* lanthanum zirconium silicide (LaZr₂Si₄) in Immm: r²SCAN L* (CIELAB colour) 79, a* 0.00, CIELAB b* 11, CIE 1976 a,b chroma 11
* IrAuIn₄ intermetallic in P4/mmm: r²SCAN intraband plasma frequency 6.68 eV, square root of the mean-square Fermi velocity 9.55 ×10⁵ m/s, ρλ 10.9 ×10⁻¹⁶ Ω m², ħω_p,min 6.42 eV, largest principal plasma frequency 6.81 eV, ρλ product along the best axis 10.5 ×10⁻¹⁶ Ω m²
* lanthanum neptunium fluoride (LaNpF₆) in Amm2: r2SCAN+U mean atomic volume 13.6 Å³/atom
* In₅Ga₂Sn₅ intermetallic in C2/m: r²SCAN 4p orbital population per Ga atom (occupied states) 1.8, occupied Ga 4p band center relative to the Fermi level -3.70 eV, 5s orbital population per Sn atom (occupied states) 1.6, occupied Sn 5s band center relative to the Fermi level -6.51 eV, 5p orbital population per Sn atom (occupied states) 2.3, occupied Sn 5p band center relative to the Fermi level -3.11 eV
* potassium europium tantalum oxide (K₂EuTa₂O₇) in I4/mmm: r²SCAN absolute value of the spin moment μ_S at the Eu site (SOC included) 6.67 μB
* ordered La₂Br₂.₅Cl₀.₅ in C2/m: r2SCAN+rVV10 L* (CIELAB colour) 66, a* 3, CIELAB b* 17, CIE 1976 a,b chroma 18
* cerium niobium oxide (Ce₃NbO₇) in Cmcm: r2SCAN+U first-neighbor distance r(Nb–O) 1.99 Å, first-neighbor distance r(Ce–O) 2.30 Å
* Ca₆AgIn intermetallic in I4/mmm: r²SCAN heat of formation -0.21 eV/atom